DFT results

PBEsol run on Mo3InO9 [P6mm, hexagonal] finished: heat of formation = -1.9 eV/atom